* Y6FeSi2S14 (P3): r2SCAN and HSE06 largest squared electromechanical coupling factor for thickness-shear vibration 28.1 %, highest transverse thin-film piezoelectric coefficient e31,f 2.00 C/m², largest energy harvesting figure of merit e31,f²/ε 17.8 GPa
* CdZnSeS (R3m, rhombohedral): r2SCAN largest squared electromechanical coupling factor for thickness-shear vibration 0.5 %, highest transverse thin-film piezoelectric coefficient e31,f 0.15 C/m², largest energy harvesting figure of merit e31,f²/ε 0.3 GPa
* NaGaO2 (Pna21): r2SCAN largest squared electromechanical coupling factor for thickness-shear vibration 22.6 %, highest transverse thin-film piezoelectric coefficient e31,f 1.20 C/m², largest energy harvesting figure of merit e31,f²/ε 20.8 GPa
* CsIO3 (R3m, rhombohedral): r2SCAN largest squared electromechanical coupling factor for thickness-shear vibration 22.7 %, highest transverse thin-film piezoelectric coefficient e31,f 0.39 C/m², largest energy harvesting figure of merit e31,f²/ε 2.0 GPa
* BaFeTeO6 (P312, trigonal): r2SCAN+U and HSE06 largest squared electromechanical coupling factor for thickness-shear vibration 5.6 %, highest transverse thin-film piezoelectric coefficient e31,f 0.81 C/m², largest energy harvesting figure of merit e31,f²/ε 4.7 GPa
* LuY15O24 (lutetium yttrium oxide) (C2, monoclinic): r2SCAN largest squared electromechanical coupling factor for thickness-shear vibration 0.0 %, highest transverse thin-film piezoelectric coefficient e31,f 0.02 C/m², largest energy harvesting figure of merit e31,f²/ε 0 GPa
* BaMgO2 (P3121): r2SCAN largest squared electromechanical coupling factor for thickness-shear vibration 8.9 %, highest transverse thin-film piezoelectric coefficient e31,f 0.95 C/m², largest energy harvesting figure of merit e31,f²/ε 8.6 GPa
* defect chalcopyrite ZnIn2Se4: r2SCAN+rVV10 and r2SCAN largest squared electromechanical coupling factor for thickness-shear vibration 1.8 %, highest transverse thin-film piezoelectric coefficient e31,f 0.25 C/m², largest energy harvesting figure of merit e31,f²/ε 0.7 GPa
* MgGa2Te4 (magnesium gallium telluride) (I-42m, tetragonal): r2SCAN+rVV10 and r2SCAN largest squared electromechanical coupling factor for thickness-shear vibration 0.6 %, highest transverse thin-film piezoelectric coefficient e31,f 0.14 C/m², largest energy harvesting figure of merit e31,f²/ε 0.23 GPa
* CuRuF5 (copper ruthenium fluoride) (Imm2, orthorhombic): PBEsol+U largest squared electromechanical coupling factor for thickness-shear vibration 0.0 %, highest transverse thin-film piezoelectric coefficient e31,f 0.00 C/m², largest energy harvesting figure of merit e31,f²/ε 0 GPa
* CdZnTe2 (cadmium zinc telluride) (P-4m2, tetragonal): r2SCAN+rVV10 and r2SCAN largest squared electromechanical coupling factor for thickness-shear vibration 0.1 %, highest transverse thin-film piezoelectric coefficient e31,f 0.04 C/m², largest energy harvesting figure of merit e31,f²/ε 0 GPa
* ZnMnF4 (zinc manganese fluoride) (Pnc2, orthorhombic): r2SCAN+U and HSE06 largest squared electromechanical coupling factor for thickness-shear vibration 5.5 %, highest transverse thin-film piezoelectric coefficient e31,f 0.33 C/m², largest energy harvesting figure of merit e31,f²/ε 1.5 GPa
* PdF4 (palladium fluoride) (Fdd2, orthorhombic): r2SCAN largest squared electromechanical coupling factor for thickness-shear vibration 1.4 %, highest transverse thin-film piezoelectric coefficient e31,f 0.10 C/m², largest energy harvesting figure of merit e31,f²/ε 0.29 GPa
* wurtzite GaAs: r2SCAN largest squared electromechanical coupling factor for thickness-shear vibration 0.3 %, highest transverse thin-film piezoelectric coefficient e31,f 0.16 C/m², largest energy harvesting figure of merit e31,f²/ε 0.2 GPa
* In7IrVO8 (indium iridium vanadium oxide) (F-43m, cubic): r2SCAN+U and HSE06 largest squared electromechanical coupling factor for thickness-shear vibration 2.8 %, highest transverse thin-film piezoelectric coefficient e31,f 0.62 C/m², largest energy harvesting figure of merit e31,f²/ε 2.4 GPa
* AgAlSnSe4 (I-4): r2SCAN+rVV10 and r2SCAN largest squared electromechanical coupling factor for thickness-shear vibration 2.2 %, highest transverse thin-film piezoelectric coefficient e31,f 0.22 C/m², largest energy harvesting figure of merit e31,f²/ε 0.57 GPa